Computed values

Task: estimate the r2SCAN result for B2 ruthenium monoaluminide [Pm3̄m, cubic] (remark: without LO-TO splitting).
Answer: maximum zone-center phonon frequency (no LO-TO splitting) 323 cm-1

Task: estimate the PBEsol result for AlIr₂YZr [I4̄m2, tetragonal] (+1.2% uniaxial strain along [001]) (remark: without LO-TO splitting).
Answer: maximum zone-center phonon frequency (no LO-TO splitting) 343 cm-1

Task: estimate the EAM (force field) result for L10 FeNi (+3.6% shear strain between [001] and [100]) (remark: without LO-TO splitting).
Answer: maximum zone-center phonon frequency (no LO-TO splitting) 303 cm-1

Task: estimate the PBEsol result for CuNi₂Sn [I4/mmm, tetragonal] (remark: without LO-TO splitting).
Answer: maximum zone-center phonon frequency (no LO-TO splitting) 247 cm-1

Q: What does r2SCAN give for La₂Rh [R3̄m, rhombohedral] (remark: doubtful: it relaxed to a cell whose proportions differ from the given one's by over 8%; without LO-TO splitting)?
A: The maximum zone-center phonon frequency (no LO-TO splitting) is 130 cm-1.

Q: What does PET-OMAD-S (machine-learned potential) give for Ir4Sb4Se3S [R3] (remark: without LO-TO splitting)?
A: The maximum zone-center phonon frequency (no LO-TO splitting) is 339 cm-1.

Q: What does r2SCAN+D3(BJ)-ATM give for Cs2PoBrCl5 [I4mm] (remark: without LO-TO splitting)?
A: The maximum zone-center phonon frequency (no LO-TO splitting) is 279 cm-1.

Task: estimate the r2SCAN result for Al₄As₄SZn [R3m, rhombohedral] (+2.4% biaxial strain in the (0001) plane, other dimensions held) (remark: without LO-TO splitting).
Answer: maximum zone-center phonon frequency (no LO-TO splitting) 438 cm-1

Task: estimate the HSE06 result for HLaS₂ [P2₁/m, monoclinic] (remark: without LO-TO splitting).
Answer: maximum zone-center phonon frequency (no LO-TO splitting) 2708 cm-1

Q: What does r2SCAN+D3(BJ) give for BrCl₃Zr [Pmn2₁, orthorhombic] (remark: without LO-TO splitting)?
A: The maximum zone-center phonon frequency (no LO-TO splitting) is 418 cm-1.

Task: estimate the HSE06 result for BiZnZr [I4/mmm, tetragonal] (remark: without LO-TO splitting).
Answer: maximum zone-center phonon frequency (no LO-TO splitting) 237 cm-1

Task: estimate the PET-OMat-S (machine-learned potential) result for Fe4Al3 [I4/mmm] (+4.5% uniaxial strain along [001], other dimensions held) (remark: without LO-TO splitting).
Answer: maximum zone-center phonon frequency (no LO-TO splitting) 327 cm-1